Simulation summary

* InGa2Te4 (space group I-42m, no. 121), (1 0 1) surface plane, 10.9 Å thick film: HSE06 (remark: doubtful: it includes the strain energy of another functional's geometry) specific surface energy 0.22 J/m2
* Ta (space group Im-3m, no. 229), (0 0 1) surface plane, 14.8 Å thick film: HSE06 (remark: doubtful: it includes the strain energy of another functional's geometry) specific surface energy 2.58 J/m2 [observed: Ta (Im-3m): mean surface energy = 2.5 J/m² (solid-vapor, at the melting point)]
* HfTaSi (space group Ima2, no. 46): HSE06 calculated electronic band gap 0.00 eV
* Ti2PtNi2 (space group P4/mbm), (100) surface, 10.1 Å film: HISS calculated electronic band gap 0.00 eV
* CsCl-type RuSi (space group Pm-3m), Sc substituting for Ru, 1 in 16: r²SCAN-L average DOS within approximately ±0.4 eV of the Fermi level 0.341 states/eV per atom
* Sc2FePt (space group Fm-3m): BLYP average DOS within approximately ±0.4 eV of the Fermi level 0.502 states/eV per atom
* SrCa2Mg3O6 (space group C2/m, no. 12): rigid-ion Morse (force field) bulk modulus 120 GPa
* Zr2TiGa2 (space group C2/m, no. 12): HSE06 average DOS within approximately ±0.4 eV of the Fermi level 0.627 states/eV per atom
* Ti3In3Al2 (space group P-62m, no. 189), (10-10) surface plane, 6.4 Å thick film: r2SCAN calculated electronic band gap 0.00 eV
* Hf3InN2 (space group P63/mmc), Si substituting for In, 1 in 6: r2SCAN substitutional energy -0.10 eV
* Bi2PbSnO6 (space group R3, no. 146): DD-RSH-CAM calculated electronic band gap 3.63 eV
* CuH6N2Br (space group C2/c): DD-r²SCANH calculated widest DOS gap near the Fermi level EF 4.912 eV, calculated energy separation between the highest filled and lowest empty states 4.912 eV